When the (010) surface of Au3InSbBi [P21/m] (4.1 Å film) is calculated with HSE06, the work function is 4.39 eV.

When a two-dimensional structure of Nb5Se2 [I4/mmm] (2-layer) is calculated with LDA, the work function is 4.32 eV.